Compound, Symmetry, Functional, Cell volume per atom [Å³ per atom]
Ni2ZnSi (nickel zinc silicide), "Fm-3m, no. 225", DFT (r2SCAN), 11
Ca2MgTeO6, C2/m, DFT (r2SCAN), 12
AuRhF5, C2/c, DFT (r2SCAN), 15
CsNaSnBr6, P312, r²SCAN+rVV10, 39
Rb3SmV2O8 (rubidium samarium vanadium oxide), "P-3m1, no. 164", DFT (r2SCAN), 18
Mn3Sc3Se8 (manganese scandium selenide), "R-3m, no. 166", DFT (r2SCAN), 24
RbCd2InCl6 (rubidium cadmium indium chloride), "C2/c, no. 15", r²SCAN+rVV10, 29
CrRhIr6 intermetallic, "P4/mmm, no. 123", DFT (r2SCAN), 14
AlNpO3, R-3c, r²SCAN+U, 11
Li4BeH6 (lithium beryllium hydride), "Cc, no. 9", DFT (r2SCAN), 9
Mo2Pd8Cu, C2/m, DFT (r2SCAN), 15
Mg8Zn3Ga2, Cmmm, DFT (r2SCAN), 21